At the r²SCAN level, ordered Ta₀.₂₅Nb₀.₇₅As₀.₅P₀.₅ (Cm) shows an average distance d_avg from Nb to the 6 nearest atoms of 2.584 angstrom and an average distance d_avg from Ta to the 6 nearest atoms of 2.580 angstrom.

According to HSE, NbScO₄ (P2₁/c) has an average distance d_avg from Nb to the 6 nearest atoms of 1.981 angstrom.

At the r²SCAN level, NbBiO₄ (P2/c) shows an average distance d_avg from Nb to the 6 nearest atoms of 2.020 angstrom.

According to r²SCAN+rVV10, NbHfZr₂Se₈ (C2/m) has an average distance d_avg from Nb to the 6 nearest atoms of 2.623 angstrom and an average distance d_avg from Hf to the 6 nearest atoms of 2.662 angstrom.